trigonal Ga2AlSb3 (space group P3m1, trigonal) was studied in DFT (PBE), where its cell volume per atom equals 30 Å3/atom.
Within DFT (PBEsol), monoclinic YNbO4 (space group P2/c, monoclinic) (Pc starting geometry) is found to have a d_min(Nb–any atom) of 1.858 Å.